First-principles data

Task: estimate the diffusion Monte Carlo on cohesion (with LDA's fixed nodes) result for BaAl2Te4 (P4/nbm).
Answer: E_coh (DMC) 3.83 eV per atom

Task: estimate the diffusion Monte Carlo on cohesion (with LDA's fixed nodes) result for Sc2Se3 (Fddd).
Answer: E_coh (DMC) 5.03 eV per atom
As measured, it has a cohesive energy of 4.91 eV per atom (heats of formation).

Task: estimate the diffusion Monte Carlo on cohesion (with LDA's fixed nodes) result for sodium aluminum hydroxycarbonate (Imma).
Answer: E_coh (DMC) 5.07 eV per atom

Task: estimate the diffusion Monte Carlo on cohesion (with LDA's fixed nodes) result for BaIBr (Pnma).
Answer: E_coh (DMC) 4.07 eV per atom

Q: What does diffusion Monte Carlo on cohesion (with LDA's fixed nodes) give for Sb4Te3Se3 (Cm)?
A: The E_coh (DMC) is 2.791 eV per atom.

Task: estimate the diffusion Monte Carlo on cohesion (with LDA's fixed nodes) result for SrCa4(PO4)3F (P21/m).
Answer: E_coh (DMC) 5.83 eV per atom

Task: estimate the diffusion Monte Carlo on cohesion (with LDA's fixed nodes) result for Ca(N3)2 (Fddd).
Answer: E_coh (DMC) 4.43 eV per atom

Task: estimate the diffusion Monte Carlo on cohesion (with LDA's fixed nodes) result for NaC6H3O4N2·2H2O (P-1).
Answer: E_coh (DMC) 4.77 eV per atom

Task: estimate the diffusion Monte Carlo on cohesion (with LDA's fixed nodes) result for Na2MgBr4 (Cmmm).
Answer: E_coh (DMC) 3.128 eV per atom

Task: estimate the diffusion Monte Carlo on cohesion (with LDA's fixed nodes) result for SiSeS (P2_1/c).
Answer: E_coh (DMC) 4.04 eV per atom

Q: What does diffusion Monte Carlo on cohesion (with LDA's fixed nodes) give for BaAl2O4 (P6322)?
A: The E_coh (DMC) is 6.24 eV per atom.

Q: What does diffusion Monte Carlo on cohesion (with LDA's fixed nodes) give for tristrontium aluminate (I4/mmm)?
A: The E_coh (DMC) is 5.80 eV per atom.

Task: estimate the diffusion Monte Carlo on cohesion (with LDA's fixed nodes) result for matlockite-type BaBrF (P4/nmm).
Answer: E_coh (DMC) 4.86 eV per atom

Q: What does diffusion Monte Carlo on cohesion (with LDA's fixed nodes) give for BaBe(PO4)F (Cc)?
A: The E_coh (DMC) is 5.79 eV per atom.

Task: estimate the diffusion Monte Carlo on cohesion (with LDA's fixed nodes) result for K2P2S6 (Immm).
Answer: E_coh (DMC) 3.38 eV per atom

Q: What does diffusion Monte Carlo on cohesion (with LDA's fixed nodes) give for BaSr2MgSi2O8 (P-3m1)?
A: The E_coh (DMC) is 6.042 eV per atom.

Q: What does diffusion Monte Carlo on cohesion (with LDA's fixed nodes) give for ScAl2F9 (P-3m1)?
A: The E_coh (DMC) is 5.576 eV per atom.

Task: estimate the diffusion Monte Carlo on cohesion (with LDA's fixed nodes) result for boron subphosphide (R-3m).
Answer: E_coh (DMC) 5.96 eV per atom

Task: estimate the diffusion Monte Carlo on cohesion (with LDA's fixed nodes) result for LiB6C (Amm2).
Answer: E_coh (DMC) 5.94 eV per atom

Task: estimate the diffusion Monte Carlo on cohesion (with LDA's fixed nodes) result for K4Sr(CN2)3 (Im-3m).
Answer: E_coh (DMC) 4.76 eV per atom

Task: estimate the diffusion Monte Carlo on cohesion (with LDA's fixed nodes) result for Ba2MgC6O6N6 (R-3).
Answer: E_coh (DMC) 5.87 eV per atom

Q: What does diffusion Monte Carlo on cohesion (with LDA's fixed nodes) give for CsBaI3 (Pnma)?
A: The E_coh (DMC) is 3.41 eV per atom.

Task: estimate the diffusion Monte Carlo on cohesion (with LDA's fixed nodes) result for Rb3HTe (Pm-3m).
Answer: E_coh (DMC) 2.26 eV per atom

Task: estimate the diffusion Monte Carlo on cohesion (with LDA's fixed nodes) result for KBPO4F (Cc).
Answer: E_coh (DMC) 5.47 eV per atom